gas-phase CO elimination from Cr(CO)6⁻ yielding Cr(CO)5⁻; ωB97M-V//ωB97X-D3(BJ) (remark: not checked against measurements); E_diss at 0 K: 0.05 eV